First-principles data

amorphous Sm0.7Mg0.3O1.35 on GaN / r2SCAN with hybrid band edges (remark: a learned potential made the glass; this method failed a lab check: barrier for electrons; 4f levels left out) / electron tunneling barrier 1.079 eV
orthorhombic LaAsTe (001) with a cubic Ir (110) overlayer / r2SCAN+rVV10 with HSE06 band edges (remark: this method failed a lab check: a barrier's change between two metals on one substrate) / ΦBn -0.14 eV / ΦBp 0.59 eV
tetragonal Ca₂ZnN₂ (110) with a hexagonal Sm (0001) overlayer / r2SCAN+rVV10 with HSE06 band edges (remark: this method failed a lab check: a barrier's change between two metals on one substrate; 4f levels left out) / ΦBn 0.20 eV / ΦBp 1.40 eV
Pnma Cr3C2(001) on P-4m2 AlInP2(112) [zincblende (110)] / r2SCAN+rVV10 with HSE06 band edges (remark: this method failed a lab check: a barrier's change between two metals on one substrate) / ΦBn 0.84 eV / ΦBp 1.35 eV
3C-SiC (100)–α-FeSi₂ interface / r2SCAN with HSE06 band edges (remark: this method failed its lab check) / ΦBn 0.81 eV / ΦBp 1.41 eV
6H-SiC (0001̄)–LaPt₂ interface / r2SCAN with HSE06 band edges (remark: this method failed its lab check) / ΦBn 0.60 eV / ΦBp 2.31 eV
cubic GeTe (111) with a tetragonal Co₂B (110) overlayer / r2SCAN+rVV10 with HSE06 band edges (remark: this method failed a lab check: a barrier's change between two metals on one substrate) / ΦBn 0.28 eV / ΦBp 0.00 eV
orthorhombic PtF₄ (100) with a TaN (101̄0) (P6̄m2) overlayer / r2SCAN+rVV10 with HSE06 band edges (remark: this method failed a lab check: a barrier's change between two metals on one substrate) / ΦBn 1.08 eV / ΦBp 2.22 eV
P21/m Nb2Se3(10-1) on Pnna GeAsSe(001) / r2SCAN+rVV10 with HSE06 band edges (remark: this method failed a lab check: a barrier's change between two metals on one substrate) / ΦBn 0.99 eV / ΦBp 1.29 eV
cubic MgO (100) with a tetragonal TaO₂ (100) overlayer / r2SCAN+rVV10 with HSE06 band edges (remark: this method failed a lab check: a barrier's change between two metals on one substrate) / ΦBn 2.90 eV / ΦBp 3.79 eV
orthorhombic Sc₂Te₃ (001) with a hexagonal NbN (101̄0) overlayer / r2SCAN+rVV10 with HSE06 band edges (remark: this method failed a lab check: a barrier's change between two metals on one substrate) / ΦBn 0.79 eV / ΦBp -0.47 eV
Pnma NiSi(001) on Pnnm FeP2(010) / r2SCAN+rVV10 with HSE06 band edges (remark: this method failed a lab check: a barrier's change between two metals on one substrate) / ΦBn 0.31 eV / ΦBp 1.30 eV
BeTe (110)–Yb interface / r2SCAN with HSE06 band edges (remark: this method failed a lab check: a barrier's change between two contacts on one III–V crystal; this method failed a lab check: a barrier's change between two nitrides or other such compounds on Si or Ge) / ΦBn 0.92 eV / ΦBp 1.49 eV
orthorhombic MoO₃ (100) with a rhombohedral Y₂C (0001) overlayer / r2SCAN+rVV10 with HSE06 band edges (remark: this method failed a lab check: a barrier's change between two metals on one substrate) / ΦBn 0.19 eV / ΦBp 3.01 eV
O-terminated diamond (100)–NiSi interface / r2SCAN with HSE06 band edges (remark: this method failed its lab check) / ΦBn 3.15 eV / ΦBp 2.15 eV
3C-SiC (100)–Sc₃In interface / r2SCAN with HSE06 band edges (remark: this method failed its lab check) / ΦBn 0.26 eV / ΦBp 1.96 eV
ZnSe (110)–Ti₄P₃ interface / r2SCAN with HSE06 band edges (remark: this method failed its lab check) / ΦBn 0.54 eV / ΦBp 1.76 eV
InP (110)–HfSi interface / r2SCAN with HSE06 band edges (remark: this method failed a lab check: a barrier's change between two contacts on one III–V crystal; this method failed a lab check: a barrier's change between two nitrides or other such compounds on Si or Ge) / ΦBn 0.40 eV / ΦBp 0.94 eV
6H-SiC (0001)–Ta₂C interface / r2SCAN with HSE06 band edges (remark: this method failed its lab check) / ΦBn 0.05 eV / ΦBp 2.86 eV
GaN (0001̄)–Zr₅Ge₃ interface / r2SCAN with HSE06 band edges (remark: this method failed its lab check) / ΦBn 0.80 eV / ΦBp 2.36 eV
B in place of Si at the interface of C54-TiSi2(111) on Si(001), 1.12×10¹⁴ per cm² / r2SCAN (remark: another sort of site lies lower; a lone dopant may differ; an idealized interface; this method failed its lab check) / ΦBn 0.42 eV / φB,p 0.36 eV
amorphous Pr1O0.91N0.39 on Si / r2SCAN with hybrid band edges (remark: a learned potential made the glass; this method failed its lab check; 4f levels left out) / electron tunneling barrier 0.699 eV / hole tunneling barrier 1.082 eV
Im-3m Mo(100) on I4/mcm Ba3SiO5(001) / r2SCAN+rVV10 with HSE06 band edges (remark: this method failed a lab check: a barrier's change between two metals on one substrate) / ΦBn 2.47 eV / ΦBp 2.47 eV
Ge (100)–WC interface / r2SCAN with HSE06 band edges (remark: this method failed its lab check) / ΦBn 0.43 eV / ΦBp 0.22 eV